crystal & symmetry & case & theory & remark & result \\
\hline
Hf4AgCu & #12 & -1% uniaxial deformation along [001] & DFT-PBEsol & - & DOS within ~0.2 eV of E_F 0.482 states/eV per atom; energy relative to the unstrained structure 0.756 meV per atom; uniaxial stress (tension positive) -1.272 GPa \\
Sr2TaO2S2 & #44 & - & MACE-MPA-0 (machine-learned potential) & without LO-TO splitting & highest phonon wavenumber at q = 0 (without LO–TO splitting) 583 cm⁻¹ \\
B3InP4 & #115 & - & MACE-MPA-0 (machine-learned potential) & - & bulk elastic modulus 108 GPa \\
Mg3MnTe4 & #115 & - & DFT (LDA) & - & average volume per atom 31 Å³/atom \\